Computed values

According to r²SCAN, Ac2ZnO4 [I4/mmm, tetragonal] ((001) plane strained biaxially by -1%) has a harmonic mean of the directional hole effective masses of 0.696 m_0, an E_strained − E_unstrained of 2.588 meV/atom and an average in-plane stress (tensile positive) of -2.676 GPa.
According to SCAN, InAl2Cu4BS8 [C2, monoclinic] has a harmonic mean of the directional hole effective masses of 0.923 m_0.
At the rev-vdW-DF2 level, Au2GeSe3 [Cmc21, orthorhombic] (+1.5% biaxial strain in (100), no Poisson relaxation) shows a harmonic mean of the directional hole effective masses of 0.946 m_0, an E_strained − E_unstrained of 1.999 meV/atom and an average in-plane stress (tensile positive) of 0.896 GPa.
At the HSE06+D3 level, C8H6O2 [P21/c, monoclinic] (remark: doubtful) shows a harmonic mean of the directional hole effective masses of 4.189 m_0.